Calculations on calcium mercury oxide (Ca2HgO3) (R-3m, No. 166) with r2SCAN+D3(BJ)-ATM yield an E_form of -2.38 eV per atom. Calculations on Ba4BiTe2Br (I4/mmm, No. 139) with DFT (r2SCAN) yield an E_form of -1.94 eV per atom.